DFT results

Formula, Symmetry, Case, Method, "Ar vibrational energy ħω (lowest of three modes, frozen host lattice) [meV]", "Ar vibrational energy ħω (middle of three modes, frozen host lattice) [meV]", Highest vibrational mode energy ħω of Ar (host atoms fixed) [meV]
TiSi2 (titanium disilicide), "Cmcm, #63", "argon interstitial, most stable site, Ar next to 2 Ti and 7 Si, host Si displaced off the lattice sites", r2SCAN, 26, 31, 47